Simulation summary

When the dissociation of adsorbed BBB into adsorbed B2 and B on Ir(111) is calculated with harmonic transition-state theory on optB88-vdW//rev-vdW-DF2 (remark: the same calculation in rev-vdW-DF2 missed its lab check on barriers), the log10 of the forward rate constant in s⁻¹ (200 °C) is 6.1, the log10 of the forward rate constant in s⁻¹ (300 °C) is 7.3, the log10 of the forward rate constant in s⁻¹ (400 °C) is 8.2 and the log10 of the backward rate constant in s⁻¹ (300 °C, per site at unit coverages) is 6.1. When the dissociation of adsorbed CFO into adsorbed CF and O on Rh(211) is calculated with harmonic transition-state theory on r²SCAN+rVV10//rev-vdW-DF2 (remark: the same calculation in rev-vdW-DF2 missed its lab check on barriers; the slab's lower magnetic state isn't used), the log10 of the forward rate constant in s⁻¹ (200 °C) is 0.2, the log10 of the forward rate constant in s⁻¹ (300 °C) is 2.3, the log10 of the forward rate constant in s⁻¹ (400 °C) is 3.8 and the log10 of the backward rate constant in s⁻¹ (300 °C, per site at unit coverages) is 1.6. When the reaction cyclo[C(CHC)CH(O)CHCHCHCH]* → cyclo[C(CHC)CH(O)CHCCHCH]* + H* on Ru(10-11) is calculated with harmonic transition-state theory on rev-vdW-DF2 (remark: this method missed its lab check on barriers), the log10 of the forward rate constant in s⁻¹ (200 °C) is 7.7, the log10 of the forward rate constant in s⁻¹ (300 °C) is 8.6, the log10 of the forward rate constant in s⁻¹ (400 °C) is 9.3 and the log10 of the backward rate constant in s⁻¹ (300 °C, per site at unit coverages) is 7.1. When cyclo[CCHCH(O)CHCHCH]* + O* → cyclo[CCH(O)CHCCHCH]* + OH* on W(110) is calculated with harmonic transition-state theory on r²SCAN+rVV10//rev-vdW-DF2 (remark: the same calculation in rev-vdW-DF2 missed its lab check on barriers), the log10 of the forward rate constant in s⁻¹ (200 °C, per site at unit coverages) is -8.9, the log10 of the forward rate constant in s⁻¹ (300 °C, per site at unit coverages) is -5.0, the log10 of the forward rate constant in s⁻¹ (400 °C, per site at unit coverages) is -2.3 and the log10 of the backward rate constant in s⁻¹ (300 °C, per site at unit coverages) is 7.6.